Q: What does r2SCAN+rVV10 give for a Cu3Sn(100)/lead telluride (111) junction?
A: The d_min (film–substrate) is 2.63 angstrom and the interfacial dipole energy is 0.687 eV.

Task: estimate the r2SCAN+rVV10 result for a TaNi2(112)/tetragonal lead titanate (100) junction.
Answer: d_min (film–substrate) 1.96 angstrom and interfacial dipole energy -0.267 eV

Task: estimate the r2SCAN+rVV10 result for an aluminum(110)/bismuth sulfide (100) junction.
Answer: d_min (film–substrate) 2.37 angstrom and interfacial dipole energy -0.00479 eV

Task: estimate the r2SCAN+rVV10 result for a SrHg(100)/cadmium metaarsenate (10-10) junction.
Answer: d_min (film–substrate) 2.34 angstrom and interfacial dipole energy -3.34 eV